Simulation summary

Compound  Space group  Functional  Result
MgAgPtZn  No. 216  DFT-PBEsol  c44 73.11 GPa; unscreened plasma energy averaged over polarisation directions 7.936 eV; ρ × λ (directional average) 8.689 10⁻¹⁶ Ω m²; Poisson's ratio νH in the Hill approximation 0.393
SrAu2Zn  R-3m  SevenNet-l3i5 (machine-learned potential)  c44 14.04 GPa; Poisson's ratio νH in the Hill approximation 0.361; isotropic aggregate VP 2.760 km s⁻¹; S-wave velocity of the polycrystalline material 1.286 km s⁻¹; Debye temperature ΘD from the average sound velocity 149.3 K